First-principles data

gaseous Ge(Me-amd)2, name: bis(N,N'-dimethylacetamidinato)germanium / ωB97M-V//ωB97X-D3(BJ) (remark: the ion is at best metastable) / rms radius of the added electron's orbital after rearrangement of the anion: 2.1 Å